Formula; Symmetry; Case; Theory; Remark; Result
scandium molybdenum oxide (Sc₂MoO₆); P4₂/mnm, No. 136; -; r2SCAN+D3(BJ); -; "calculated widest gap near the Fermi level 2.131 eV; calculated gap between filled and empty levels 2.131 eV"
NaSSeY (112̄0) surface; R3m, No. 160; d_slab = 4.0 Å; HISS; -; calculated band gap 4.16 eV
Co2HfSi2; I4/mmm; Cu substituting for Si, 1 in 10; OFR2; -; density of states within about 0.4 eV of the Fermi level 0.551 states/eV per atom
hafnium cobalt nickel silicide (Hf₂CoNiSi₂); R3m, No. 160; neutral Ni-on-Si antisite defect (next to 3 Co and 1 Ni), 24-site supercell; HSE; -; "density of states within about 0.4 eV of the Fermi level 0.177 states/eV per atom; spin polarisation near the Fermi level 20.45 %; net spin moment of the cell 3.986 μB; largest spin moment on one atom 1.615 μB"
Ca₃Mg₃In₂ intermetallic; P6̄2m, No. 189; (101̄0) slab, d_slab = 13.9 Å; GGA-PBEsol; -; work function 3.23 eV
La₆NS₂Se₃ (0 1 0) surface; C2/m, No. 12; d_slab = 18.4 Å; HSE; -; work function 2.48 eV
Ge₃Si₄Sn₅; P1, No. 1; neutral Si vacancy (next to 2 Ge, 1 Si and 1 Sn), 24-site supercell; LAK; -; calculated gap between filled and empty levels 0.000 eV
AlAs₂Ga₂P (0 1 0) surface; Imm2, No. 44; d_slab = 7.9 Å; HSE06@PBE; -; calculated smallest direct gap 2.195 eV
Pb7Se6Te; R-3m; neutral Pb vacancy (site 1 of 4), 42-atom cell; r²SCAN; -; "mean outward shift of the defect site's first shell of neighbours 0.052 Å; largest shift of a host atom 0.146 Å"
Cs2Lu2Bi2S; I4/mmm; neutral Cs vacancy, 35-atom cell; rev-vdW-DF2; -; density of states within about 0.4 eV of the Fermi level 0.318 states/eV per atom
Br₂Li₅N; Immm, No. 71; Br-site Te, substitution level 1/8; GGA-PBEsol; -; "calculated widest gap near the Fermi level 2.038 eV; calculated gap between filled and empty levels 0.019 eV"
Mn5Si3-type Si₃Ti₅; -; Ti-site Lu (8-fold site), substitution level 1/20; HSE; -; density of states within about 0.4 eV of the Fermi level 0.415 states/eV per atom
C₇GeSi₆Sn₂; R3m, No. 160; neutral Ge self-interstitial, 48-site supercell; r²SCAN; -; largest shift of a host atom 1.953 Å
HfTi₂Al₄ intermetallic; I4/mmm, No. 139; Al-site In, substitution level 1/16; DFT-LDA; -; density of states within about 0.4 eV of the Fermi level 0.755 states/eV per atom
terbium bismuth oxide (Tb₂BiO₂); I4/mmm, No. 139; -; r2SCAN+SOC; -; net moment 2.37 μB per atom
manganese iron germanide (Mn₄FeGe₃); P3̄1m, No. 162; neutral Ge vacancy, 32 atoms per supercell, pure elements as reference; HSE; doubtful: it includes the strain energy of another functional's geometry; defect formation energy 1.02 eV